Computed values

With DFT-r2SCAN, we obtain for an O atom (bonded to 2 Ga and 1 Zn; 3.28 Å from the defect) at an O vacancy holding one H (charge -1; as H on metal; the missing O was bonded to 1 Ga and 2 Zn; nearest metals Ga at 1.8 Å, Zn at 2.1 Å, In at 2.5 Å, Zn at 3.0 Å and Zn at 3.4 Å) in non-crystalline InGaZnO4 (remark: not checked against measurements; a learned potential made the glass; metals trap two of the electrons, and in HSE06 such forms are almost never as stable as charge +1; includes a lasting rearrangement of the glass; without the cell's charged background, about 0.2 eV higher per unit of positive charge; with the core hole its sign may differ) an O 1s binding energy shift in the initial-state approximation, relative to the O mean in the pristine film of 0.42 eV and a change in the atom's initial-state O 1s binding energy on introducing the defect of 0.33 eV. With DFT-PBEsol, we obtain for the (21-33)-twin boundary in AlB2-prototype TiB2 (remark: not checked against measurements) a grain-boundary energy, γGB of 3.745 J/m². Calculations on the reaction O-H* + Mo(NMe2)4 → O-Mo(NMe2)3* + HNMe2 (Mo(NMe2)4 = tetrakis(dimethylamido)molybdenum) at a full inhibitor layer of acetic acid (bound by AcOH + OH* → C2H3O2* + H2O; 3.4 per nm²), less one molecule per cell, on amorphous SiO2 with 4.1 OH per 100 Å² of surface (1.45 nm² cell, gas at 10 Pa) with transition-state theory on rev-vdW-DF2//r2SCAN+rVV10 (remark: not checked against measurements; from a constrained structure, not a true saddle; one patch of a glass that a learned potential made; the slab has a lower form; with estimated vibrations) yield a kB T² d ln k/dT for the reaction from the adsorbed state at 250 °C of 0.13 eV, a log10 of the forward rate constant from the adsorbed state (s⁻¹) at 250 °C of 11.9, a log kb (base 10, backward reaction, s⁻¹) at 250 °C of 5.4 and a lg of the reactive collision probability at the surface at 250 °C of -5.2. Calculations on the polar dissociation of an isolated CoOI molecule to CoO⁺ and I⁻ by electron impact with CCSD(T)//ωB97X-D3(BJ) (remark: not checked against measurements) yield a thermodynamic threshold (T = 0 K) of 8.50 eV. Calculations on magnesium on the tin site (Mg(Sn)) in rutile tin(IV) oxide (charge +1, spin 3/2, about Cs symmetry, nucleus: Sn with 6 O at 2.06 to 2.10 Å, 4.26 Å from the atom with the most spin, mean of 2 alike) with DD-PBE0 on HSE06 geometries (remark: a lower, rearranged state exists; the ground state is unsure) yield a spin-up minus spin-down electron count in the atom's Voronoi cell of 0.000 electrons. With ωB97M-V//ωB97X-D3(BJ), we obtain for F loss from WSF2⁺ to give WSF⁺ in the gas phase (remark: not checked against measurements) a dissociation energy D_0 of 5.77 eV. Calculations on AlMe2Cl adsorbed on hydroxylated monoclinic ZrO2(001), with 7.5 bridging OH per nm² (coverage 0.93 per nm², intact) with HSE06-D3//r2SCAN+rVV10 (remark: not checked against measurements) yield an adsorption energy relative to ½ [AlMe2Cl]2 of -1.65 eV. With ωB97M-V//ωB97X-D3(BJ), we obtain for the reaction MoO2Br(g) + e⁻ → MoOBr⁻(g) + O(g) (remark: not checked against measurements; a ground state's spin is unsure) a thermodynamic threshold (T = 0 K) of 4.48 eV. Calculations on a single W adatom on a pseudomorphic Nb monolayer on W(110) with transition-state theory on r2SCAN+rVV10 (remark: not checked against measurements; functionals disagree on its spin; the added element's arrangement is assumed) yield a single-path hopping rate in the most favorable direction at 25 °C of 71000 s⁻¹, a single-path hopping rate in the most favorable direction at 100 °C of 2.1e+06 s⁻¹, a single-path hopping rate in the most favorable direction at 250 °C of 9.9e+07 s⁻¹ and a single-path hopping rate in the most favorable direction at 400 °C of 8.4e+08 s⁻¹. Calculations on the reaction O-[C4H12NSi]* + Ru(EtCp)2 → O-Ru(EtCp)* + [C4H12NSi]EtCp (Ru(EtCp)2 = bis(ethylcyclopentadienyl)ruthenium) at a full inhibitor layer of bis(dimethylamino)dimethylsilane (bound by SiMe2(NMe2)2 + H* → SiC4H12N* + C2H7N; 2.0 per nm²), less one molecule per cell, on (0001) surface of β-Si3N4 with 6.0 OH and 6.0 NH groups per square nanometre (1.50 nm² cell, gas at 10 Pa) with transition-state theory on ωB97M-V//r2SCAN+rVV10 (remark: not checked against measurements; from a constrained structure, not a true saddle; the slab has a lower form; with estimated vibrations) yield a log10 of the forward rate constant from the adsorbed state (s⁻¹) at 250 °C of -48.1. With ωB97M-V//ωB97X-D3(BJ), we obtain for the gas-phase dissociation Ir(Me-amd)(cod)⁻ → Ir(cod) + Me-amd⁻ (Me-amd: N,N'-dimethylacetamidinato, cod: 1,5-cyclooctadiene) (remark: not checked against measurements; more diffuse functions might bind the anion more; the ion is at best metastable; a dipole-bound anion wouldn't show in this basis) a dissociation energy D_0 of 2.73 eV. Calculations on Cl2 on H-terminated Si0.5Ge0.5(100)-(2×1), with one H per dimer atom (coverage 0.82 per nm², intact) with r2SCAN+rVV10 (remark: not checked against measurements; one random arrangement of the alloy; at best metastable, as a reacted form is lower in r2SCAN+rVV10) yield an adsorption energy, negative when adsorption is favourable of -0.30 eV. With r2SCAN-D4//ωB97X-D3(BJ), we obtain for the gas-phase dissociation HfH3Cl → HfH2Cl + H (remark: not checked against measurements) a bond cleavage energy at 0 K of 3.25 eV. Calculations on C on O's site in MgO (Fm-3m) (charge -1, spin 1/2, about D3d symmetry, nucleus: O with 6 Mg at 2.10 to 2.11 Å, 5.95 Å from the atom with the most spin, mean of 6 alike) with DFT-HSE06 yield a smallest-magnitude principal value of the ¹⁷O hyperfine tensor of -0.20 MHz, a ¹⁷O A-tensor eigenvalue of intermediate magnitude of -0.23 MHz, an oxygen-17 hyperfine interaction tensor eigenvalue farthest from zero of -0.75 MHz and a core-polarization contribution to the ¹⁷O isotropic hyperfine coupling constant of 0.10 MHz. With PBE0-D3(BJ)//ωB97X-D3(BJ), we obtain for the gas-phase dissociative ionization e⁻ + nPrCOOH → CH3CH2CH2CO2 + H⁺ + 2 e⁻ (parent molecule: butyric acid) a thermodynamic threshold (T = 0 K) of 18.07 eV. With RPBE//rev-vdW-DF2, we obtain for SiHCH3* on Ni/Si-terminated NiSi(111) (remark: the same calculation in rev-vdW-DF2 missed its lab check) an energy of formation from CH4(g), SiH4(g) and H2(g) of -0.05 eV. With HSE06 ΔSCF on r2SCAN+rVV10 geometries, we obtain for a C atom (in C3H6O2; bonded to 2 O and C, and to Si of the surface) of reacted EtCOOH (inserted into a surface Si-Si bond) on (OH + H)/Si(100)-(2×1) (one pair per dimer, all OH on one side of the row) (coverage 0.85 per nm²) (remark: not checked against measurements; other products may be lower) a core-level C 1s binding-energy shift (relative to C bonded to 2 O and C in gaseous EtCOOH) of -3.37 eV. Calculations on an In atom (bonded to 6 O; 2.72 Å from the defect) at an O vacancy holding two H (charge +2; as one H on metal and a hydroxyl; the missing O was bonded to 1 In and 2 Ga; nearest metals In at 1.8 Å, Ga at 1.8 Å, Ga at 2.7 Å, Ga at 2.9 Å and Ga at 3.5 Å) in amorphous In-Ga oxide (In:Ga = 3:1) with HSE06 on r2SCAN geometries (remark: such values missed their lab check, which had only other elements; a learned potential made the glass) yield an indium-115 quadrupolar coupling C_Q of 212 MHz. With r2SCAN+rVV10, we obtain for polar orthorhombic (Pca21) ZrO2 with Ta on 12.5% of the cation sites and N on 6.25% of the anion sites (stress-free, one quasi-random Zr28Ta4O60N4 cell) (remark: not checked against measurements) an ε∞ (mean) of 5.39. With ωB97M-V/SMD//B3LYP-D4, we obtain for Ge-H cleavage by HF2⁻(aq) in GeH3-H (3 further explicit waters, etchant at 1 mol/L, direct path with no adduct) (remark: this method missed its lab check) an electronic energy change on forming the reactant complex from the isolated reactants of -12.9 kJ mol⁻¹, an electronic energy of the transition state relative to the separated reactants (Ge-F forms, Ge-H breaks and H transfer) of 87.6 kJ/mol and an electronic energy of the product complex relative to the isolated reactants of -19.7 kJ mol⁻¹. Calculations on the exit-channel complex of the gas-phase TiBr4 + SiH3 → TiBr3 + SiH3Br abstraction (doublet) with r2SCAN-D4//ωB97X-D3(BJ) (remark: not checked against measurements) yield an enthalpy relative to the separated reactants at 298 K of -76.0 kJ mol⁻¹. Calculations on the band of the rock of NH2 bonded to Al (mixed with the Al-N stretch of NH2 bonded to Al; 4 modes per cell) at the reacting site before the step N-H* + Hf(NMe2)4 → N-Hf(NMe2)3* + HNMe2 on saturated AlN(10-10) with one Al–NH2 bond per topmost Al and one N–H bond per topmost N (0.9 nm² cell) with r2SCAN+rVV10 (remark: less sure, as it couples to atoms that were held) yield a lowest harmonic frequency in the band of 724 cm^-1, a harmonic wavenumber of the highest mode in the band of 754 cm^-1, a harmonic wavenumber ν̃ probed by a surface-normal electric field of 735 cm^-1 and a harmonic frequency for in-plane polarization of 725 cm^-1. Calculations on AlN (wurtzite), Li content 4.17% and Hf content 8.33% of cation sites (stress-free, one quasi-random Al42Hf4Li2N48 cell, single domain) with r2SCAN+rVV10 yield a clamped-ion piezoelectric coefficient e33 of -0.47 C m⁻², an e33^int of 2.30 C m⁻² and a frozen-ion elastic constant C33 of 439 GPa. Calculations on the aqueous reaction HCl + Zn(OH)(OIn(OH)2(H2O))(H2O)2 → In(OH)3(H2O) + ZnCl(OH)(H2O)2 (undissociated molecules at 1 mol/L in pure water, no explicit solvent) with LC-ωPBE-D3(BJ)/SMD//B3LYP-D4 (remark: checked against only a few measurements) yield a free-energy change ΔG from reactants to products at 25 °C of -43.8 kJ mol⁻¹.